Calculated properties

YGaN2 [P-4m2], under 7.5 GPa pressure | AM05 | calculated minimum direct band gap 1.971 eV
Ge2STe [R3m], ε_biax = +1.5% in the (0001) plane | rev-vdW-DF2 | calculated minimum direct band gap 0.600 eV
B3NP2 [Imm2] | PBE | calculated minimum direct band gap 1.069 eV
Cu2O [Pn-3m], +1% uniaxial strain along [001] | HSE03 | calculated minimum direct band gap 1.811 eV [experiment: unstrained Cu2O (cuprite, Pn-3m): band gap 2.1 eV]